First-principles data

An O atom (bonded to 2 Ga and 2 Zn; 3.97 Å from the defect) at an O vacancy (charge +2; the missing O was bonded to 2 In and 2 Zn; nearest metals In at 2.0 Å, Zn at 2.2 Å, Zn at 2.3 Å, Ga at 3.4 Å and Ga at 3.8 Å) in InGaZnO$_4$ (amorphous, low density, 5.24 g/cm³) was studied in LAK on r2SCAN geometries (remark: such values missed their lab check; a learned potential made the glass; includes a lasting rearrangement of the glass; the sign means little, as η is near 1), where its ¹⁷O QCC (C_Q) equals -2.53 MHz.